Au (gold) (space group Fm-3m), exchange of a solute Re atom with a neighboring Au vacancy, jump distance 2.92 Å, fractional displacement (0, 0.5, 0.5) by r²SCAN + a wind-force scattering model (remark: this method missed its lab check; the functionals differ widely; not relaxed in its magnetic state; may depend on the cell's size) => electron-wind coefficient K, the wind's effective charge times the resistivity (negative if pushed along the electron flow) (current along the jump) -299 μΩ cm